Sr$_{2}$Ag$_{8}$ZnHg (P-6m2) by PET-MAD-S 1.6 (machine-learned potential) (remark: without LO-TO splitting) → highest zone-center phonon 204 cm-1
ScNiCu (Cmcm) by PET-OMat-S (machine-learned potential) (remark: without LO-TO splitting) → highest zone-center phonon 248 cm-1
In$_{2}$TiCl$_{6}$ (C2/m) by rVV10 (remark: without LO-TO splitting) → highest zone-center phonon 315 cm-1
VNi$_{2}$ (Cmcm) by r²SCAN (remark: without LO-TO splitting) → highest zone-center phonon 287 cm-1
HfNbF$_{6}$ (Fm-3m) by GGA-PBEsol (remark: doubtful: the cells may be in different spin or electronic states, so their differences needn't come from the stated change; without LO-TO splitting) → highest zone-center phonon 538 cm-1
Y$_{3}$CuSnS$_{7}$ (P6$_{3}$), (0001)-plane biaxial strain: +2% by GGA-PBEsol (remark: without LO-TO splitting) → highest zone-center phonon 401 cm-1
PdNi$_{2}$InSb (P3m1) by MACE-MPA-0 (machine-learned potential) (remark: without LO-TO splitting) → highest zone-center phonon 239 cm-1
BaMgAu$_{2}$In$_{2}$ (P-3m1) by HSE (remark: without LO-TO splitting) → highest zone-center phonon 184 cm-1